First-principles data

crystal	space group	functional	result	experiment
Ge₂MoO₆	C2/c, monoclinic	r²SCAN+U	mass density 4.70 g/cm³; energy above the convex hull of competing phases 109 meV per atom	-
Rb₄MgO₃	P2₁/c, monoclinic	r²SCAN+rVV10	mass density 4.12 g/cm³; E_coh 3.25 eV atom⁻¹	-
SmRhO₃	P2₁/m, monoclinic	r²SCAN+rVV10	mass density 8.56 g/cm³; energy above the convex hull of competing phases 26 meV per atom	-
SbAs2I9	P3	r²SCAN+rVV10	mass density 4.97 g/cm³; energy above the convex hull of competing phases 11 meV per atom; E_coh 2.08 eV atom⁻¹	-
Fe₃Co₉Al₄	Pm3̄m, cubic	r²SCAN	mass density 7.34 g/cm³; energy above the convex hull of competing phases 2 meV per atom; E_coh 4.79 eV atom⁻¹; DOS at the Fermi level 0.18 per eV per atom	-
Ag2AuIn3O6	C2/m	r²SCAN+rVV10	mass density 8.10 g/cm³; energy above the convex hull of competing phases 8 meV per atom; E_coh 4.19 eV atom⁻¹	-
TiVB₃	Cmcm, orthorhombic	PBEsol	mass density 5.09 g/cm³; energy above the convex hull of competing phases 18 meV per atom; DOS at the Fermi level 0.16 per eV per atom	-
Na₂Ge₂Se₅	Cmcm, orthorhombic	r²SCAN+rVV10	mass density 3.97 g/cm³; energy above the convex hull of competing phases 14 meV per atom; E_coh 3.35 eV atom⁻¹	Na2Ge2Se5 (orthorhombic, first modification): density 4 g/cm³ (experimental density)
MoSiO₅	P4/n, tetragonal	r²SCAN+U+rVV10	mass density 4.12 g/cm³; energy above the convex hull of competing phases 28 meV per atom	-
CsIn2Te4	C2/m	r²SCAN+rVV10	mass density 4.88 g/cm³; energy above the convex hull of competing phases 108 meV per atom; E_coh 2.87 eV atom⁻¹	-
beta-dimolybdenum nitride	-	r²SCAN	mass density 9.53 g/cm³; energy above the convex hull of competing phases 44 meV per atom; E_coh 5.67 eV atom⁻¹; DOS at the Fermi level 0.68 per eV per atom	density 9.3 g/cm³ (β, tetragonal)
Ba₂Sr₂Be₂(CN₂)₃N₂	P4/mbm, tetragonal	r²SCAN	mass density 4.23 g/cm³; energy above the convex hull of competing phases 29 meV per atom; E_coh 5.50 eV atom⁻¹	-